First-principles data

orthorhombic Ag3Pt5 (space group Amm2, No. 38)
functional: LDA
remark: doubtful
electronic DOS in a window of about ±0.2 eV centered on the Fermi energy: 0.803 states/eV per atom

cubic OsPdAs (space group F-43m, No. 216)
functional: optB86b-vdW
electronic DOS in a window of about ±0.2 eV centered on the Fermi energy: 0.434 states/eV per atom
Fermi velocity averaged over the Fermi surface: 7.184 10⁵ m/s

trigonal HfPd2P2 (space group P-3m1, No. 164)
functional: AM05
electronic DOS in a window of about ±0.2 eV centered on the Fermi energy: 0.610 states/eV per atom

hexagonal ScTe (space group P63/mmc, No. 194)
functional: optB86b-vdW
electronic DOS in a window of about ±0.2 eV centered on the Fermi energy: 0.595 states/eV per atom

hexagonal Ti5In (space group P-62m, No. 189), (0001) in-plane biaxial strain of -1%
functional: r2SCAN
electronic DOS in a window of about ±0.2 eV centered on the Fermi energy: 0.820 states/eV per atom
total energy per atom referenced to zero strain: 2.762 meV per atom
average in-plane stress (σxx + σyy)/2 (tensile > 0): -2.470 GPa

tetragonal Mn4C5 (space group I4/m, No. 87)
functional: LDA
electronic DOS in a window of about ±0.2 eV centered on the Fermi energy: 0.932 states/eV per atom
DOS spin polarization near EF: -22.66 %
highest spin moment of any atom: 1.032 Bohr magnetons

cubic MnRh2Ga (space group Fm-3m, No. 225), uniaxial strain ε = +0.75% along [001]
functional: PBEsol
electronic DOS in a window of about ±0.2 eV centered on the Fermi energy: 0.625 states/eV per atom
Fermi velocity averaged over the Fermi surface: 2.179 10⁵ m/s
DOS spin polarization near EF: 86.69 %
highest spin moment of any atom: 3.412 Bohr magnetons
total energy per atom referenced to zero strain: 0.448 meV per atom
uniaxial stress (+ tensile, − compressive): 1.354 GPa

orthorhombic Sr2Fe3O5 (space group Cmmm, No. 65), in the unit cell of Sr2Cu3O5
functional: PBEsol
electronic DOS in a window of about ±0.2 eV centered on the Fermi energy: 0.619 states/eV per atom
DOS spin polarization near EF: -61.02 %
highest spin moment of any atom: 2.869 Bohr magnetons

tetragonal CuO (space group P42/mmc, No. 131), uniaxial strain ε = -1.2% along [001]
functional: r2SCAN
electronic DOS in a window of about ±0.2 eV centered on the Fermi energy: 0.532 states/eV per atom
Fermi velocity averaged over the Fermi surface: 3.090 10⁵ m/s
free-carrier plasma energy averaged over all directions: 3.694 eV
in-plane Drude plasma frequency: 3.099 eV
bare c-axis plasma frequency ωp,c: 4.662 eV
directionally averaged resistivity–mean free path product: 12.06 10⁻¹⁶ Ω m²

hexagonal PtAu3 (space group P-6m2, No. 187)
functional: r2SCAN
electronic DOS in a window of about ±0.2 eV centered on the Fermi energy: 0.359 states/eV per atom
Fermi velocity averaged over the Fermi surface: 9.673 10⁵ m/s
free-carrier plasma energy averaged over all directions: 7.404 eV
in-plane Drude plasma frequency: 7.778 eV
bare c-axis plasma frequency ωp,c: 6.593 eV
directionally averaged resistivity–mean free path product: 9.095 10⁻¹⁶ Ω m²

YLuInO2 (space group I4mm)
functional: HSE06
electronic DOS in a window of about ±0.2 eV centered on the Fermi energy: 0.259 states/eV per atom

orthorhombic MgRhCuIn (space group Pmmm, No. 47)
functional: HSE06
electronic DOS in a window of about ±0.2 eV centered on the Fermi energy: 0.341 states/eV per atom
Fermi velocity averaged over the Fermi surface: 8.258 10⁵ m/s